Formula & Case & Functional & Remark & Result \\
\hline
SiO$_2$(101) (α-cristobalite, single SiOH: 4.9 nm⁻²) & Cl atom (in Cl3H2NW; bonded to W; one of 3 alike) of the adsorbed product of the step O-WCl4* + NH3 → O-WCl3(NH2)* + HCl (earlier: WCl5 binds at O-H and loses Cl as HCl), adsorbed at a surface density of 0.61 × 10¹⁴ per cm² & r2SCAN+rVV10 & the product may have lower forms & bond length Cl-W 2.31 Å; height above the adsorbate-free surface's top heavy atom 2.7 Å \\
adsorbate-free CoSi$_2$(111) cut to expose an intact Si-Co-Si sandwich layer & Cl atom (in Cl5W; bonded to W, and to Si of the surface; one of 2 alike) of reacted WCl6 (split into Cl5W (on Co and Si) and Cl (on Si)), adsorbed at a surface density of 0.91 × 10¹⁴ per cm² & r2SCAN+rVV10 & other products may be lower & bond length Cl-W 2.57 Å; bond length Cl-Si (to the surface) 2.16 Å; height above the adsorbate-free surface's top heavy atom 2.1 Å \\
bare Ir(111) & Cl atom (in Cl4W; bonded to W, and to Ir of the surface; one of 3 alike) of the adsorbed product of the step WCl5 → WCl4* + Cl*, coverage 0.98 per nm² & r2SCAN+rVV10 & the product may have lower forms & bond length Cl-W 2.40 Å; bond length Cl-Ir (to the surface) 2.45 Å; height above the adsorbate-free surface's top heavy atom 2.5 Å \\
uncovered (110) face of molybdenum & Cl atom (in Cl2W; bonded to W, and to 3 Mo of the surface) of reacted WCl6 (split into Cl2W (on Mo) and 4 × Cl (on Mo)), adsorbed at a surface density of 0.89 × 10¹⁴ per cm² & r2SCAN+rVV10 & other products may be lower & bond length Cl-W 2.52 Å; shortest bond length Cl-Mo (to the surface) 2.61 Å; longest bond length Cl-Mo (to the surface) 2.68 Å; height above the adsorbate-free surface's top heavy atom 2.1 Å \\